First-principles data

In0.125Al0.3125Ga0.5625As/Zn0.75Cd0.25Se interface on Ge(110) | HSE06 with spin–orbit coupling | E_v(first layer) - E_v(second layer) 0.760 eV | calculated bandgap of the first layer 1.58 eV | calculated bandgap of the second layer 1.98 eV
P-3m1 SnS2(0001) on P213 FeSi(100) | r²SCAN+rVV10 | separation work 1.45 J/m² | minimum distance across the interface d_min 2.14 Å | interface dipole (ID) 1.14 eV
NH4NaLi2Lu2Be2ScF17 (R3) | r²SCAN | D_calc 4.13 g/cm^3 | atomization energy per atom 5.00 eV atom⁻¹
B1 LiF (100) deposited on ReO3-type ScF3 (100) | r²SCAN+rVV10 | separation work 0.201 J/m² | minimum distance across the interface d_min 1.94 Å | interface dipole (ID) 0.260 eV
cubic CaSe (100)/α-BaCu2Se2 (100) stack | r²SCAN+rVV10 with HSE06 band edges | E_v(film) - E_v(substrate) -0.687 eV | E_c(film) - E_c(substrate) 0.469 eV
Zn0.4375Cd0.5625Se/Cd0.3125Mg0.6875S interface on Zn0.625Cd0.375Se(001) | HSE06 with spin–orbit coupling | E_c(second layer) - E_c(first layer) 0.692 eV | E_v(first layer) - E_v(second layer) 1.07 eV | calculated bandgap of the first layer 1.67 eV | calculated bandgap of the second layer 3.43 eV
tungstia (WO3) (P21/c) | r²SCAN | magnetization M 0.00 μB per atom
monolayer MoSe2 on Cr(100) | r²SCAN+rVV10 | unrelaxed work of separation W_sep 1.91 J/m² | interlayer distance 2.35 Å | WF of the contact 4.16 eV | VL shift on addition of the two-dimensional layer 0.265 eV
cubic ZnSe (110) deposited on orthorhombic Bi2MoO6 (120), fit 3 | r²SCAN+rVV10 | separation work 0.525 J/m² | minimum distance across the interface d_min 1.96 Å | interface dipole (ID) 0.622 eV
cubic RbF (100)/rhombohedral SrCN2 (11-20) stack | r²SCAN+rVV10 with HSE06 band edges | E_v(film) - E_v(substrate) -3.50 eV | E_c(film) - E_c(substrate) -0.164 eV
P6/mmm ScB2(10-11) on P21/c HfO2(11-1) | r²SCAN+rVV10 (remark: this method failed a lab check: work of separation) | separation work 1.58 J/m²
P6/mmm AlB2(0001) on P63mc AlN(10-10) | r²SCAN+rVV10 (remark: this method failed a lab check: work of separation) | separation work 2.19 J/m²
t-ZrO2 (100)/monoclinic Lu2SiO5 (20-1) stack | r²SCAN+rVV10 with HSE06 band edges | E_v(film) - E_v(substrate) -0.201 eV | E_c(film) - E_c(substrate) -1.02 eV
B3 BeTe (110)/hexagonal GaN (11-20) stack | r²SCAN+rVV10 with HSE06 band edges | E_v(film) - E_v(substrate) 1.75 eV | E_c(film) - E_c(substrate) 0.930 eV
Al0.125Ga0.875As0.625Sb0.375/In0.4375Al0.5625As on InP(001) | HSE06 with spin–orbit coupling | E_c(second layer) - E_c(first layer) 0.107 eV | E_v(first layer) - E_v(second layer) 0.613 eV | calculated bandgap of the first layer 0.809 eV | calculated bandgap of the second layer 1.53 eV
cubic LiBr (110)/cubic K2Se (110) stack, fit 2 | r²SCAN+rVV10 with HSE06 band edges | E_v(film) - E_v(substrate) -2.04 eV | E_c(film) - E_c(substrate) 1.13 eV